{"compound": "O vacancy with added NH near the a-HfO2/a-SiO2 interface", "system": "distance from interface 1 into the amorphous HfO2: 1.2 Å", "method": "r²SCAN", "remark": "one site in one model; a metastable level in HSE06; its depth differs with its charge; the same calculation in HSE06 missed its lab check", "(+1/0) charge transition level above the VBM of amorphous HfO2 [eV]": 0.34}